{"formula": "oxygen interstitial close to the amorphous Al₂O₃/amorphous In₃GaZn₂O₈ interface", "case": "2.6 Å past interface 2 into the amorphous In₃GaZn₂O₈, for q = +1 bound to 1 O + 1 Zn, for q = -2 bound to 1 Ga + 1 In + 1 Zn", "xc": "DFT-HSE06", "remark": "one site in one model; its depth differs with its charge", "net spin polarization N↑ − N↓ in charge state -1 [μ_B]": 1, "shortest bond distance from the O atom, to a neighbouring Ga, charge state -1 [Å]": 1.858, "intrinsic atomic orbital (IAO) partial charge of O in charge state -1 [e]": -0.94, "largest Hirshfeld atomic magnetic moment, on O, in charge state -1 [μ_B]": 0.68}
{"formula": "surface reaction CH₃OH* → CH₃* + OH* on the (101̄5) facet of Ru precovered with 0.6 p-cymene nm⁻²", "case": "1.69 nm² cell, cymene: p-cymene", "xc": "optB88-vdW//rev-vdW-DF2", "remark": "the same calculation in rev-vdW-DF2 missed its lab check on clean surfaces' barriers; the search may have missed a lower arrangement of the layer", "E_TS − E_IS, with the adsorbed reactant as initial state [eV]": 1.52, "reverse reaction barrier with respect to separately adsorbed products [eV]": 2.82, "transition-state level on the energy profile, with the gas-phase reactant as zero [eV]": 0.53}
{"formula": "gaseous Pd(OH)(dmap)⁺", "case": "cation of: (1-dimethylamino-2-propoxo)(hydroxo)palladium", "xc": "ωB97M-V//ωB97X-D3(BJ)", "remark": "the ion is at best metastable", "spin multiplicity of the ground state": 2}
{"formula": "amorphous gallium-zinc oxide (1:5 Ga:Zn)", "case": "Ga atom (bonded to 5 O; to 4 O without the defect; 3.79 Å from the defect) at an O vacancy (charge 0; the missing O was bonded to 1 Ga and 3 Zn; nearest metals Zn at 1.6 Å, Ga at 1.6 Å, Zn at 2.4 Å, Zn at 2.4 Å and Ga at 3.2 Å)", "xc": "LAK on r²SCAN geometries", "remark": "such values missed their lab check; a learned potential made the glass", "gallium-71 quadrupolar coupling C_Q [MHz]": 8.0}
{"formula": "β-Si₃N₄(0001) surface with 6.0 NH₂ groups and 6.0 NH groups per nm²", "case": "etch step (*N)SiF3 + Cl2(g) → *NCl + SiClF3(g) (Cl2 breaking the last Si-N back bond; once the site has reacted with 2 HF; the site also has a dative bond), simulation cell of 1.50 nm²", "xc": "r²SCAN+rVV10", "remark": "other bonds change too; the reference surface relaxed to a lower form", "bond length d_N–Cl in the product for the bond formed in the reaction [Å]": 1.75}
{"formula": "decomposition of the HCl adsorbate to Cl and H adatoms on mixed Al/Ru-terminated RuAl(110)", "xc": "rev-vdW-DF2", "remark": "not checked against measurements", "energy of reaction with all species adsorbed separately [eV]": -1.66}
{"formula": "4H-SiC", "sg": "P6₃mc, hexagonal", "case": "As_{Si}-Si_{C} pair, 4H structure, charge state -1, at the carbon site coordinated by 4 Si at 1.88 to 1.90 Å and the silicon site coordinated by 4 C at 1.88 to 1.89 Å", "xc": "DFT-r2SCAN", "remark": "such values missed their lab check", "C 1s binding energy shift from the defect-free crystal in the initial-state approximation, for one atom 2.4 Å from the defect centre (lower value of 2 site types at this distance) [eV]": -0.62, "initial-state C 1s core-level binding energy shift relative to the pristine crystal, averaged over 2 atoms at 2.4 Å from the defect center (higher value of 2 inequivalent site types at that distance) [eV]": -0.54, "initial-state C 1s core-level shift ΔE_B with respect to the perfect crystal for the atom at 3.1 Å from the defect centre [eV]": -0.36, "C 1s core-electron binding energy shift ΔCEBE referenced to defect-free bulk (initial-state model, mean of 3 atoms at a distance of 4.1 Å from the defect centre) [eV]": -0.25}
{"formula": "amorphous indium-gallium oxide (2:1 In:Ga)", "case": "O atom (bonded to 3 In at 2.05 to 2.14 Å), defect-free, melt-quenched sample 7", "xc": "LAK on r²SCAN geometries", "remark": "such values missed their lab check; a learned potential made the glass", "¹⁷O quadrupole coupling C_Q (eQV_zz/h) [MHz]": 4.33}
{"formula": "reaction CoCp(CO)2(g) + 12 H2O(g) → Co(s) + 7 CO2(g) + 29/2 H2(g)", "xc": "RPBE//rev-vdW-DF2", "remark": "this method missed its lab check, putting depositions too far uphill", "electronic contribution to the reaction energy [eV]": 3.68, "ΔG_rxn (200 °C, each gas at 1 bar) [eV]": -2.91, "ΔG_rxn (300 °C, each gas at 1 bar) [eV]": -3.76, "ΔG_rxn (400 °C, each gas at 1 bar) [eV]": -4.65}
{"formula": "transition state of the gas-phase protolysis Mo(CH2CHCH2)Cp(CO)2 + (CH3)3CNH2 → Mo((CH3)3CNH)Cp(CO)2 + CH3CHCH2", "case": "singlet PES", "xc": "ωB97X-D3(BJ)", "length of the forming H–C bond [Å]": 1.29, "H–C Mayer bond order (forming bond)": 0.67}
{"formula": "surface decomposition of CHCHCCHCH* to CHCHCCHC* + H* on the Al termination of NiAl(100)", "xc": "rev-vdW-DF2", "remark": "not checked against measurements", "energy of reaction with all species adsorbed separately [eV]": 0.93}
{"formula": "cubic C", "sg": "Fd3̄m, cubic", "case": "Nᵢ, spin magnetic moments of 0 and 1 μB in charge states +1 and 0, respectively", "xc": "DFT-r2SCAN", "ΔQ (+1/0) [amu^½ Å]": 0.42, "max. atomic displacement, +1/0 [Å]": 0.04}